NaRuPb$_{2}$O$_{6}$(001) in No. 14, 16.1 Å thick
functional: r2SCAN
average nearest-neighbour interatomic distance: 2.022 Å
film thickness t from the outermost nuclear positions: 15.90 Å
minimum interatomic distance: 1.794 Å

Pb$_{5}$S$_{2}$SeTe$_{2}$(010) in No. 44, 12.4 Å thick
functional: HSEsol
computed lowest direct band-gap energy E$_{dir}$: 1.564 eV

TiRhCoIn in No. 119, Co-site Mn, substituted fraction x = 1/8
functional: PBEsol+DMFT
largest long-lived d-shell local moment in the paramagnetic state: 0.621 Bohr magnetons
maximum instantaneous local moment of a d shell: 2.083 Bohr magnetons

Na$_{2}$ScAgF$_{6}$ in No. 146, neutral Na vacancy (site 2 of 2), 30-atom simulation cell, with respect to the elemental phases
functional: r2SCAN+D3(BJ)-ATM
remark: doubtful: it includes the strain energy of another functional's geometry
E$_{form}$: 5.0 eV